Computed values

HSE06 ΔSCF on r2SCAN geometries predicts that an In atom (with a share of the trapped electrons; neighbours O at 2.06, 2.10, 2.20 and 2.35 Å; nearest metal Ga at 2.63 Å; 2.16 Å from the defect) at an O vacancy (charge 0; the missing O was bonded to 1 In and 2 Ga; nearest metals Ga at 1.9 Å, In at 2.2 Å, Ga at 3.0 Å, In at 3.0 Å and Zn at 3.5 Å) in amorphous InGaZnO<sub>4</sub> (remark: not checked against measurements; a learned potential made the glass; includes a lasting rearrangement of the glass) has a core-level In 3d binding-energy shift (relative to its element's mean in the defect-free film) of -0.45 eV.
LAK ΔSCF on r2SCAN geometries predicts that an In atom (with a share of the trapped electrons; neighbours O at 2.11, 2.21, 2.27 and 2.27 Å; nearest metal Ga at 2.58 Å; 4.55 Å from the defect) at interstitial H (charge -1; as a hydroxyl; nearest metals Zn at 2.4 Å, Ga at 2.5 Å, In at 2.5 Å, In at 3.0 Å and Ga at 3.2 Å) in amorphous In-Ga-Zn oxide (In:Ga:Zn = 2:2:1) (remark: not checked against measurements; a learned potential made the glass; it may ionize in a larger cell; metals trap two of the electrons, and in HSE06 such forms are almost never as stable as charge +1; without the cell's charged background, about 0.2 eV higher per unit of positive charge) has a core-level In 3d binding-energy shift (relative to its element's mean in the defect-free film) of -0.61 eV.